Q: What does rev-vdW-DF2 give for the band of the bend of OH bonded to Si (one mode per cell) at the reacting site after the step O-H* + InMe3 → O-InMe2* + CH4 on α-cristobalite SiO2(101) slab bearing 4.9 single silanols (≡Si-OH) per square nanometer of surface (slab model with a cell area of 1.6 nm²) (remark: not checked against measurements; the product may have lower forms)?
A: The infrared intensity (per cell, field normal to the surface) is 29 km/mol.

Q: What does rev-vdW-DF2 give for the band of the rock of PH2 bonded to Si (one mode per cell) at the reacting site after the step PH3(g) → PH2* + H* (at two bonded surface atoms (bare Si and bare Si)) on otherwise H-covered Si(110) (1.3 nm² cell) (remark: not checked against measurements; the product may have lower forms)?
A: The infrared intensity (per cell, field normal to the surface) is 0.0 km/mol.

Task: estimate the rev-vdW-DF2 result for the band of the rock of CH3 bonded to Si (the highest in wavenumber of 3 such; one mode per cell) at the reacting site after the step SiMe3(NMe2) → SiMe3* + NMe2* on bare AlN(10-10) (slab model with a cell area of 0.9 nm²) (remark: not checked against measurements; the product may have lower forms).
Answer: infrared intensity (per cell, field normal to the surface) 56 km/mol

Q: What does rev-vdW-DF2 give for the band of the O-H stretch of weakly hydrogen-bonded OH bonded to two Zr (one mode per cell) at the reacting site after the step O-H* + MoO2Cl2 → O-MoO2Cl* + HCl on hydroxylated (-111)-oriented monoclinic ZrO2 surface with 4.5 × 10¹⁴ bridging OH/cm² (slab model with a cell area of 1.3 nm²) (remark: not checked against measurements; the product may have lower forms)?
A: The infrared intensity (per cell, field normal to the surface) is 17 km/mol.